Calculated properties

TaNb2MoCo8 (P3m1) / HSE06 / mean density of states in a window of roughly ±0.4 eV centred on E_F: 0.485 states/eV per atom / spin polarization near E_F: -6.02 % / largest local magnetic moment (spin contribution): 2.223 Bohr magnetons
PtNiAl2 intermetallic (Fm-3m, No. 225) / EAM (force field) / wavenumber of the lowest-lying optical phonon at the Brillouin zone centre (negative if imaginary): 128.0 cm-1
PtAg intermetallic (R-3m, No. 166) / MS1 / theoretical band gap: 0.00 eV
TiC (titanium carbide) (P6_3/mmc, No. 194) / HSE06 (remark: doubtful: it includes the strain energy of another functional's geometry) / ΔH_f: -0.54 eV atom⁻¹; vs lab value: TiC (Fm-3m): formation enthalpy -183.5 kJ/mol (298 K)